{"compound": "a-SiO2 with a surface OH coverage of 4.1 per nm²", "system": "reaction [C2F3O2]* + Hf(NMe2)4 → NMe2* + [C2F3O2]Hf(NMe2)3 (Hf(NMe2)4 = tetrakis(dimethylamido)hafnium) at a full inhibitor layer of CF3COOH (bound by CF3COOH + OH* → C2O2F3* + H2O; 3.4 per nm²), surface cell area 1.45 nm², p = 10 Pa", "method": "transition-state theory on HSE06-D3(BJ)//r2SCAN+rVV10", "remark": "not checked against measurements; a higher saddle may lie on the way; from a constrained structure, not a true saddle; one patch of a glass that a learned potential made; the slab has a lower form; with estimated vibrations", "Arrhenius activation energy at 250 °C, relative to the adsorbed state [eV]": 0.12, "log10(k/s⁻¹) from the adsorbed state at 250 °C": 11.9, "log10 of the reactive sticking coefficient at 250 °C": -8.0}
{"compound": "gas-phase ion-pair formation e⁻ + Te(iPr)F → Te(iPr)⁺ + F⁻ + e⁻", "method": "PBE0-D3(BJ)//ωB97X-D3(BJ)", "remark": "not checked against measurements", "0 K thermochemical threshold energy [eV]": 8.30}
{"compound": "reaction 4 IrAl(s) + IrH(PF3)4(g) → 4 AlF3(s) + 2 Ir2P(s) + IrP2(s) + 1/2 H2(g)", "method": "rev-vdW-DF2", "remark": "this method missed its lab check, putting depositions too far uphill", "electronic energy of reaction [eV]": -16.42, "Δ_rG at 200 °C, p_i = 1 bar for every gas [eV]": -15.03, "Δ_rG at 300 °C, p_i = 1 bar for every gas [eV]": -14.74, "Δ_rG at 400 °C, p_i = 1 bar for every gas [eV]": -14.45}
{"compound": "bcc Mo(110) / about 7 Å of melt-quenched MoO2 / bcc W(110) junction", "system": "the lowest in energy of 3 small samples, listed from the bottom up, strained by up to 0.3%, close-packed rows parallel", "method": "PBEsol + Landauer transport", "remark": "the same calculation in r2SCAN missed its lab check on sharp joins of pure metals; a learned potential made the glass; the film has reacted with the leads", "spin-up resistance-area product [fΩ m²]": 14.0, "RA_↓ [fΩ m²]": 13.4}
{"compound": "single Ru adatom on In-substituted Cu(111) (In in 1/4 of the top layer)", "method": "transition-state theory on RPBE with r2SCAN+rVV10's prefactor", "remark": "not checked against measurements; functionals disagree on its spin; the added element's arrangement is assumed", "hopping rate per path in the easiest direction at 25 °C [s⁻¹]": 230, "hopping rate per path in the easiest direction at 100 °C [s⁻¹]": 24000, "hopping rate per path in the easiest direction at 250 °C [s⁻¹]": 4.7e+06, "hopping rate per path in the easiest direction at 400 °C [s⁻¹]": 8.9e+07}
{"compound": "Ru substituting for one Al atom in the top layer of Al/Ni-terminated NiAl(110)", "method": "r2SCAN+rVV10 on rescaled rev-vdW-DF2 geometries", "remark": "the same calculation in rev-vdW-DF2 missed its lab check on pure metals", "E_sub (Ru replacing Al, solid Ru and Al as references) [eV]": 2.50, "ΔE_seg (this site minus the equivalent site at 4.2 Å depth) [eV]": 0.23}
{"compound": "amorphous InGaZnO4 (a-InGaZnO4)", "system": "O atom (bonded to 1 In, 1 Ga and 2 Zn; 3.97 Å from the defect) at an O vacancy holding two H (charge 0; as two H on metals; the missing O was bonded to 2 In and 1 Zn; nearest metals In at 2.0 Å, In at 2.4 Å, Zn at 3.2 Å, Ga at 3.3 Å and Ga at 3.6 Å)", "method": "LAK on r2SCAN geometries", "remark": "such values missed their lab check; a learned potential made the glass", "¹⁷O quadrupole coupling constant (C_Q) [MHz]": 2.55}
{"compound": "ZrO2", "space_group": "Pca21", "system": "As on Zr's site", "method": "r2SCAN with HSE06 band edges", "remark": "this method missed its lab check on levels", "0–0 transition energy for hole capture starting from charge state 0 [eV]": 2.85, "Franck–Condon shift for hole capture at charge 0 [eV]": 1.69, "mean energy of the phonons coupled to hole capture by a centre of charge 0 [meV]": 42, "lower bound on the Huang–Rhys factor S for hole capture in charge state 0": 40.0, "classical nonradiative hole-trapping barrier (defect charge 0 before capture) [eV]": 0.20, "PL FWHM (300 K, hole capture, initial charge 0) [eV]": 0.77}
{"compound": "the gas-phase dissociative electron attachment e⁻ + Al(OiPr) → Al + OiPr⁻", "method": "ωB97M-V//ωB97X-D3(BJ)", "remark": "not checked against measurements", "0 K thermochemical threshold energy [eV]": 3.42}
{"compound": "gaseous MoBr", "system": "name: molybdenum monobromide", "method": "binary-encounter-Bethe (BEB) theory on Hartree-Fock orbitals with an ωB97M-V threshold", "remark": "not checked against measurements; its ionization threshold is unsure; Hartree-Fock's electronic state may differ from DFT's", "total electron-impact ionization cross section at the peak [Å²]": 10.3, "E(σ_max) for electron-impact ionization [eV]": 60}
{"compound": "otherwise H-passivated Si(001)-(2×1) surface", "system": "band of the symmetric Si-H stretch of SiH3 bonded to Ge (one mode per cell) at the reacting site after the step Si2H6(g) → SiH3* + SiH3* (at the two atoms of one dimer (bare Si and bare Ge)), 2.4 nm² surface cell", "method": "PBEsol", "remark": "the product may have lower forms", "avg. bond length (stretching bonds) [angstrom]": 1.499}
{"compound": "bare α-Al2O3(0001)", "system": "etch step Br2(g) → Br (on 1 Al) + Br (on 1 O) (Br2 breaking its Br-Br bond), 1.37 nm² cell", "method": "r2SCAN+rVV10", "remark": "not checked against measurements", "barrier height ΔE‡ above the adsorbed pre-reaction complex [eV]": 0.42, "transition-state energy minus the sum of the isolated reactant energies [eV]": -0.36, "reverse barrier (from the adsorbed state) [eV]": 0.41}
{"compound": "CH2C(C)N(ads) → CH2CC(ads) + N(ads) on Al-terminated Al3Ta(110)", "method": "harmonic transition-state theory on RPBE//rev-vdW-DF2", "200 °C forward rate constant, log10(k/s⁻¹)": -0.2, "300 °C forward rate constant, log10(k/s⁻¹)": 2.3, "400 °C forward rate constant, log10(k/s⁻¹)": 4.0, "log10 k_b (s⁻¹ per site, unit coverages) at 300 °C": 5.6}
{"compound": "CH4 adsorbed on the Ni/Si-terminated NiSi(111) surface", "method": "optB88-vdW//rev-vdW-DF2", "remark": "the same calculation in rev-vdW-DF2 missed its lab check", "E_ads (negative if bound) [eV]": -0.20}
{"compound": "a-HfO2 with a surface OH coverage of 6.7 per nm²", "system": "reaction O-H* + Hf(OtBu)4 → O-Hf(OtBu)3* + tBuOH (Hf(OtBu)4 = tetrakis(tert-butoxo)hafnium) at a full inhibitor layer of aniline (bound by aniline + OH* → C6H6N* + H2O; 4.2 per nm²), surface cell area 1.19 nm², p = 10 Pa", "method": "transition-state theory on r2SCAN+rVV10", "remark": "not checked against measurements; a surface atom is drawn up, over an unknown barrier; an unconfirmed saddle; crowded by its periodic images; one patch of a glass that a learned potential made; with estimated vibrations", "Arrhenius activation energy at 250 °C, relative to the adsorbed state [eV]": 2.31, "log10 of the forward prefactor in s⁻¹ at 250 °C, with the adsorbed state as the initial state": 8.8, "log10(k/s⁻¹) from the adsorbed state at 250 °C": -13.5}
{"compound": "the reaction H2O* → OH* + H* on Ru(0001) precovered with 11.8 O per nm²", "system": "1.02 nm² cell", "method": "harmonic transition-state theory on r2SCAN+rVV10//rev-vdW-DF2", "remark": "the same calculation in rev-vdW-DF2 missed its lab check on clean surfaces' barriers; the layer rearranges into a higher form than its reference, and a lower one may exist", "200 °C forward rate constant, log10(k/s⁻¹)": 2.0, "300 °C forward rate constant, log10(k/s⁻¹)": 3.9, "400 °C forward rate constant, log10(k/s⁻¹)": 5.3}
{"compound": "clean Si(001)-2×1", "system": "reaction Ge2H6(g) → Ge2H5* + H* (dissociative adsorption) at neighbouring atoms of two dimers in one row (bare Ge and bare Ge), 2.36 nm² cell", "method": "r2SCAN+rVV10", "remark": "not checked against measurements", "adsorption energy before reaction (negative if bound) [eV]": -0.66, "energy of the product relative to the separated reactants [eV]": -1.86, "reaction energy relative to the separated reactants, product at the best site found [eV]": -2.02}
{"compound": "isolated neutral Ni–Cu atom pair", "system": "lowest state found, E(AB) − E(A) − E(B)", "method": "scalar-relativistic LDA", "remark": "not checked against measurements", "pair potential V(r) at r = 1.2 Å [eV]": 27.41, "pair potential V(r) at r = 1.3 Å [eV]": 15.41, "pair potential V(r) at r = 1.4 Å [eV]": 8.043, "pair potential V(r) at r = 1.5 Å [eV]": 3.515, "pair potential V(r) at r = 1.6 Å [eV]": 0.732, "pair potential V(r) at r = 1.8 Å [eV]": -1.953}
{"compound": "the reaction CH2C(CH)CH* → CHC(CH)CH* + H* on Si-terminated hexagonal MoSi2(10-11)", "method": "rev-vdW-DF2", "remark": "this method missed its lab check; a much lower path may exist", "activation energy (E_a) relative to the adsorbed reactant state [eV]": 1.00}
{"compound": "TiN(111), with a full layer of O in the places of the next N, and H on one O in three, carrying the product of O-H* + MoO2Cl2 → O-MoO2Cl* + HCl", "system": "H2 adsorbed, surface cell area 0.93 nm², p = 10 Pa", "method": "transition-state theory on rev-vdW-DF2//r2SCAN+rVV10", "remark": "not checked against measurements; includes a surface proton's move", "log10 of the equilibrium fractional coverage by the intact molecule at 250 °C, ignoring reactions": -11.3}
{"compound": "reaction Ta(NH3)Cp(CO)2* → Ta(NH3)Cp(CO)* + CO* on N-terminated ε-TaN(10-11)", "method": "harmonic transition-state theory on rev-vdW-DF2", "remark": "this method missed its lab check on barriers; the barrier may be far too high, as the path may not begin at the reactant's lowest pose; an earlier saddle may be higher", "log10 k_b (s⁻¹ per site, unit coverages) at 300 °C": 6.3}
{"compound": "Ge dangling bond back-bonded to three Si atoms near the SiO2/relaxed Si0.75Ge0.25(001) interface", "system": "0.5 Å into the Si0.75Ge0.25 from interface 2, total charge 0, reaction: Ge• + H2 → Ge-H + H", "method": "r2SCAN+rVV10", "remark": "one path at one site in one model; a doubtful saddle; no saddle lies above both ends; the same calculation in HSE06 missed its lab check", "TS energy referenced to the separated reactants, neutral dangling bond and gas-phase H2 [eV]": 1.31}
{"compound": "ligand substitution [Al(H2O)6]³⁺ + C3H5O3⁻ → [Al(C3H5O3)(H2O)4]²⁺ + 2 H2O in water", "system": "ligand, in any protonation state: L-lactate", "method": "ωB97M-V/SMD//B3LYP-D4 with 12 explicit outer waters plus a DLPNO-CCSD(T) correction found without them", "remark": "the same calculation in ωB97M-V/SMD missed its lab check; the method's mean absolute error on like measurements is 2.3 log units", "base-10 logarithm of the binding constant K at 25 °C": 6.6}
{"compound": "gas-phase bond fission of InCl2Br yielding InClBr + Cl", "method": "PBE0-D3(BJ)//ωB97X-D3(BJ)", "remark": "not checked against measurements", "bond dissociation energy (BDE) at 0 K [eV]": 3.57}
{"compound": "gas-phase dissociative ionization e⁻ + ZnMe(NHtBu) → ZnMe⁺ + NHtBu + 2 e⁻", "method": "r2SCAN-D4//ωB97X-D3(BJ)", "remark": "not checked against measurements", "0 K thermochemical threshold energy [eV]": 10.62}
{"compound": "reaction MoCp(CO)* → Mo(CO)* + (Cp)* on Mo(111)", "method": "harmonic transition-state theory on rev-vdW-DF2", "remark": "this method missed its lab check on barriers", "200 °C forward rate constant, log10(k/s⁻¹)": 5.7, "300 °C forward rate constant, log10(k/s⁻¹)": 7.0, "400 °C forward rate constant, log10(k/s⁻¹)": 7.8, "log10 k_b (s⁻¹ per site, unit coverages) at 300 °C": 8.5}
{"compound": "gaseous GeHBr3", "method": "PBE0-D3(BJ)", "molecular dipole [D]": 1.13, "energy of the highest-lying occupied molecular orbital [eV]": -8.57, "calculated H-L gap [eV]": 6.31, "zero-point vibrational correction [kJ mol⁻¹]": 28.6, "standard-state entropy at 298 K [J/(mol K)]": 361, "harmonic vibrational frequency of the most intense IR band [1/cm]": 681}
{"compound": "ruthenium silicide (RuSi)", "space_group": "Pm-3m", "system": "W_Si", "method": "RPBE", "remark": "not checked against measurements", "defect formation energy relative to the lowest-energy W site at the Ru-rich limit where a native defect becomes spontaneous [eV]": 1.27, "defect formation energy relative to the lowest-energy W site at the Si-rich limit where a native defect becomes spontaneous [eV]": 3.76, "ΔE_f relative to the most stable W site (midpoint chemical potentials) [eV]": 2.51}
{"compound": "indium arsenide (InAs)", "space_group": "F-43m", "system": "glide on (110) with slip vector 1/2[1-10]", "method": "r2SCAN", "remark": "not checked against measurements", "unstable stacking fault energy γ_usf with relaxation only normal to the slip plane [mJ/m²]": 1104, "position of the unstable stacking fault as a fraction of the slip vector (normal relaxation only)": 0.5, "maximum restoring stress, relaxation along the plane normal only [GPa]": 8.50}
{"compound": "gas-phase dissociative electron attachment e⁻ + TaCl4(StBu) → TaCl3(StBu) + Cl⁻", "method": "B2GP-PLYP-D3(BJ)//ωB97X-D3(BJ)", "remark": "not checked against measurements", "0 K thermochemical threshold energy [eV]": 0.09}
{"compound": "amorphous Al2O3 on amorphous In3GaZn2O8", "system": "model's only O atom bonded to three In and one Ga in the amorphous In3GaZn2O8 in a stack", "method": "PBEsol on HSE06 geometries", "remark": "atoms' shifts narrowly missed their lab check; one small model of the interface", "initial-state O 1s BE shift vs. the mean BE inside a-In3GaZn2O8 [eV]": -0.08}
{"compound": "gas-phase dissociation EtCOMe → CH3CHC(O)CH3 + H", "system": "parent molecule: 2-butanone", "method": "PBE0-D3(BJ)//ωB97X-D3(BJ)", "remark": "not checked against measurements", "bond dissociation energy (BDE) at 0 K [eV]": 3.65}